Formula & Space group & Case & Theory & Remark & Defect formation enthalpy ΔH$_{f}$ [eV] \\
\hline
orthorhombic Ga$_{4}$NP$_{2}$Sb & Pmm2 & neutral Vac$_{\mathrm{Sb}}$ defect, 32-atom cell, from the pure elements & PBEsol & - & -0.12 \\
monoclinic NbZr$_{4}$CN$_{4}$ & Cm & neutral C$_{\mathrm{i}}$ defect, 30-atom cell, from the pure elements & r2SCAN+SOC & doubtful: it includes the strain energy of another functional's geometry & 4.06 \\
monoclinic Al$_{4}$Ga$_{4}$N$_{7}$P & Cm & neutral Ga$_{\mathrm{Al}}$ defect (site 4 of 4), 32-atom cell, from the pure elements & HSE06 & doubtful: it includes the strain energy of another functional's geometry & 1.82 \\
In6NPAs4 & Pm & neutral In vacancy (site 1 of 6), 24-atom cell, from the pure elements & r2SCAN & - & 3.72 \\
triclinic Ga$_{3}$In$_{4}$Te$_{6}$Se & P$\bar{1}$ & neutral Te$_{\mathrm{Ga}}$ defect (site 1 of 2), 28-atom cell, from the pure elements & r2SCAN & - & 0.86 \\
tetragonal SnGaPt$_{4}$ & P4/mmm & neutral Pt$_{\mathrm{Ga}}$ defect, 24-atom cell, from the pure elements & HSE06 & doubtful: it includes the strain energy of another functional's geometry & 3.31 \\
tetragonal Pd$_{3}$TiSr$_{2}$As$_{4}$ & P$\bar{4}$m2 & neutral Pd$_{\mathrm{Ti}}$ defect, 40-atom cell, from the pure elements & vdW-DF3-opt2 & doubtful: it includes the strain energy of another functional's geometry & 0.56 \\
tetragonal CrW$_{8}$ & I4/mmm & neutral Cr$_{\mathrm{W}}$ defect (14-fold site), 27-atom cell, W-rich & PET-MAD-S 1.6 (machine-learned potential) & - & 0.09 \\